Simulation summary

## wurtzite zinc monoxide, complex formed by a silver atom occupying a zinc lattice site and a zinc vacancy, charge +1, spin 1, about C1 symmetry, nucleus: Zn with 4 O at 1.94 to 2.02 Å, 3.97 Å from the atom with the most spin
HSE06 hybrid DFT results
remark: the ground state is unsure; the isotropic part lacks core polarization
a_iso(⁶⁷Zn): -10.5 MHz
Zn-67 anisotropic HFCC A_dip (A∥ = A_iso + 2A_dip): -1.02 MHz